Simulation summary

one Au atom on free-standing monolayer 1T-ZrS2 with one S vacancy in the upper face by RPBE on r²SCAN+rVV10 geometries (remark: the same calculation in r2SCAN+rVV10 missed its lab check) => energy of the penetration transition state referenced to the adatom on the pristine sheet 0.63 eV